Calculated properties

Q: What does a mean-field microkinetic model on RPBE//rev-vdW-DF2 (worse than guessing on published processes) give for CoSi₂ growth by thermal ALD from Co(C5H5)(CO)2 and then SiH₄ on CoSi₂(110) with Co/Si termination (doses: 10 Pa for 2 s then 100 Pa for 10 s, with 5 s purges) (remark: this model missed its lab check; the precursor already loosens a ligand as it lands; the model has no sink for the precursor's carbon, so any that stays limits growth; no growth of CoSi2, with solid C favoured; that may be false, as this functional puts deposition too far uphill)?
A: The net GPC (Co, 200 °C) is 0.00 atoms/nm², the net GPC (Si, 200 °C) is 0.00 atoms/nm², the net GPC (Co, 300 °C) is 0.00 atoms/nm², the net GPC (Si, 300 °C) is 0.0071 atoms/nm², the net GPC (Co, 400 °C) is 0.00 atoms/nm² and the net GPC (Si, 400 °C) is 0.00 atoms/nm².